DFT results

Co7Pt6 (R-3m) / PBEsol / polycrystalline shear wave velocity: 2.095 km s⁻¹ / Debye temperature derived from elastic moduli: 301.4 K
Ag1 Cs4 Cu1 Nb2 S8 (F222) / PET-OMat-S (machine-learned potential) / polycrystalline shear wave velocity: 1.434 km s⁻¹ / Debye temperature derived from elastic moduli: 148.0 K
Ba1 I2 Mg1 S2 Sr1 (I4mm) / PBEsol+D3 / polycrystalline shear wave velocity: 2.188 km s⁻¹ / Debye temperature derived from elastic moduli: 236.4 K
intermetallic Ru$_{2}$Co$_{3}$Ni$_{5}$Ag$_{6}$ (P1) / PET-OMat-S (machine-learned potential) / polycrystalline shear wave velocity: 2.232 km s⁻¹ / Debye temperature derived from elastic moduli: 310.9 K
CdHg3Se3S (R3m) / Stillinger-Weber (force field) / polycrystalline shear wave velocity: 1.753 km s⁻¹ / Debye temperature derived from elastic moduli: 194.1 K
B5P2AsSb2 (P1) / HSE06 / polycrystalline shear wave velocity: 5.056 km s⁻¹ / Debye temperature derived from elastic moduli: 682.2 K
ordered EuSe$_{0.5}$S$_{1.5}$ (Imm2) / PET-OMat-S (machine-learned potential) / polycrystalline shear wave velocity: 1.923 km s⁻¹ / Debye temperature derived from elastic moduli: 216.5 K
H1 K1 Se3 (P-1) / PBEsol / polycrystalline shear wave velocity: 1.434 km s⁻¹ / Debye temperature derived from elastic moduli: 161.8 K